r2SCAN predicts that the (001) surface of MgGeO2 in Pnma (10.1 Å film) has an ionization potential of 5.60 eV.